Simulation summary

Formula & Space group & System & Method & Remark & Result \\
\hline
triclinic TaWS3Se & P1 & Cl replacing Se (Cl(Se)) (next to 2 Ta and 1 W), on 1 of 4 sublattice sites & r2SCAN+D3(BJ) & - & ΔE_sub -0.99 eV \\
monoclinic ordered Sr1.25Ca0.75Si & Pm & neutral Sr vacancy (V(Sr)) (site 1 of 5), 24-atom host supercell & r2SCAN+D3(BJ)-ATM & doubtful: differences from other cells or methods may come from unequal k-meshes, smearings or other settings & largest local magnetic moment (spin contribution) 0.384 Bohr magnetons \\
CaAu2Si2 & - & (100) film, about 11 Å thick, with Ni for the outermost Au & r²SCAN & - & density of states N(E) averaged over approximately E_F ± 0.2 eV 0.462 states/eV per atom \\
wolframite-type NiMoO4 & - & Pb replacing Ni (Pb(Ni)), on 1 of 4 sublattice sites & r²SCAN & not the ground state & total magnetic moment per cell 6 Bohr magnetons; largest local magnetic moment (spin contribution) 1.682 Bohr magnetons \\
tetragonal TaCuZn2(110) & P4/mmm & thickness t = 7.9 Å & PBEsol & - & E_vac − E_F 4.42 eV \\
tetragonal HgSe & P4_2/mnm & Ag replacing Hg (Ag(Hg)), on 1 of 16 sublattice sites & r2SCAN+D3(BJ)-ATM & doubtful & total magnetic moment per cell 0.000 Bohr magnetons; largest local magnetic moment (spin contribution) 0.000 Bohr magnetons \\
monoclinic ordered MoS0.6Se1.4 & Cm & sheet, number of layers: 1 & rVV10 & - & electron effective mass m* 0.55 m0 \\
monoclinic Sc6CN2 & C2/m & - & PBEsol & - & density of states N(E) averaged over approximately E_F ± 0.2 eV 0.654 states/eV per atom; G_Hill 60.37 GPa; E_VRH 150.8 GPa; Poisson's ratio ν_H in the Hill approximation 0.249; longitudinal wave speed c_L in a polycrystal 7.117 km/s; polycrystalline transverse sound velocity 4.115 km/s \\
tetragonal MnCo2Al3 & P4/mmm & - & PBEsol & - & unit-cell edge length a 2.817 Å; cell length c 8.808 Å; volumetric mass density 6.028 g/cm3; avg. NN distance r_NN 2.458 Å; shortest interatomic distance 2.441 Å \\
Rb2NaInF6 & Fm-3m & neutral F interstitial, 30-atom cell, from the pure elements & r²SCAN & - & ΔE_f 0.63 eV \\
GeSi4C4Sn & I-4 & Bi substituting for Ge, 1 in 4 & r²SCAN & - & theoretical largest eigenvalue gap in the neighborhood of the Fermi level 0.971 eV; theoretical gap between the highest occupied and lowest unoccupied levels 0.000 eV \\
tetragonal WRhPtNi(100) & I-4m2 & thickness t = 3.8 Å & r²SCAN & - & surface energy σ 2.71 J/m² \\
FeSi-type PtAl & - & Mn replacing Pt (Mn(Pt)), 6.25% Mn substitution & PBEsol+DMFT & - & highest long-lived on-site d-electron moment in the paramagnetic (PM) phase 3.315 Bohr magnetons; largest unscreened (instantaneous) d-shell local moment 3.479 Bohr magnetons \\
Pd3Ag & P63/mmc & - & r²SCAN & - & mean atomic volume 15.6 Å³ per atom \\
tetragonal NbCo4Al5 & P4/mmm & neutral Co antisite on the Al site (Co(Al)) (site 1 of 3), 40-atom cell, chemical potentials of the pure elements & PBEsol & - & ΔE_f 2.01 eV \\
rhombohedral ordered In0.375Al0.625P & R3m & neutral P vacancy (V(P)) (site 6 of 8), 48-atom host supercell & PBEsol & doubtful & total magnetic moment per cell 0.500 Bohr magnetons; largest local magnetic moment (spin contribution) 0.051 Bohr magnetons \\
rhombohedral NiB2VO6 & R-3 & - & PBEsol & not the ground state & density of states N(E) averaged over approximately E_F ± 0.4 eV 0.397 states/eV per atom; degree of spin polarisation around E_F 66.95 %; largest local magnetic moment (spin contribution) 1.490 Bohr magnetons \\
CaAlSiH & P3m1 & (11-20) surface, 8.2 Å film & HSE06 & - & theoretical minimum direct energy gap 1.369 eV \\
tetragonal Sc3ZrGa12 & P4/mmm & neutral Ga vacancy (V(Ga)) (site 2 of 5), 32-atom host supercell & r²SCAN & doubtful & density of states N(E) averaged over approximately E_F ± 0.4 eV 0.328 states/eV per atom \\
tetragonal Sr4PbS5(100) & I4/mmm & thickness t = 8.4 Å & HISS & - & theoretical energy gap 2.90 eV \\
orthorhombic Y2NiGe6(010) & Amm2 & thickness t = 7.9 Å & HSE06 & doubtful: it includes the strain energy of another functional's geometry & surface energy σ 1.08 J/m² \\
Nb14VSn & P4/mmm & - & PBEsol & - & density of states N(E) averaged over approximately E_F ± 0.4 eV 1.143 states/eV per atom \\
monoclinic Fe2Pt2Pd5(001) & C2/m & thickness t = 7.8 Å & HISS & doubtful: it includes the strain energy of another functional's geometry & surface energy σ 1.46 J/m² \\
tetragonal TiAg3Zn12 & P4/mmm & neutral Ag vacancy (V(Ag)) (site 2 of 2), 32-atom cell, chemical potentials of the pure elements & PBEsol & - & ΔE_f 0.82 eV \\
orthorhombic Cs2PdTe2(010) & Immm & thickness t = 8.2 Å & HSEsol+SOC & - & theoretical minimum direct energy gap 1.827 eV \\
trigonal Sn4PtSe10 & P-3m1 & neutral native Se interstitial (Se(i)), 45-atom cell, chemical potentials of the pure elements & LDA & doubtful: it includes the strain energy of another functional's geometry & ΔE_f 0.43 eV \\
MgY2ScC & P4/mmm & neutral Mg-on-Sc antisite, 40-atom cell & r²SCAN & - & density of states N(E) averaged over approximately E_F ± 0.4 eV 0.826 states/eV per atom \\
Zn6SeTe5 & Pm & neutral Zn-on-Te antisite (site 2 of 5), 24-atom cell, from the pure elements & r²SCAN & - & ΔE_f 3.63 eV \\
trigonal SrCuTeO6 & P312 & neutral O vacancy (V(O)), 27-atom cell, chemical potentials of the pure elements & PBEsol & - & ΔE_f 0.45 eV \\
Pd5Ag & P4/mmm & neutral O interstitial, 54-atom cell & PBEsol & - & density of states N(E) averaged over approximately E_F ± 0.4 eV 1.363 states/eV per atom \\
MgRuO4 & - & (001) film, about 8 Å thick ({101} on the underlying tetragonal axes) & r²SCAN & - & density of states N(E) averaged over approximately E_F ± 0.2 eV 0.827 states/eV per atom \\
BaAgSi & Immm & neutral Ba vacancy, 24-atom cell & HSE06 & - & density of states N(E) averaged over approximately E_F ± 0.4 eV 0.483 states/eV per atom \\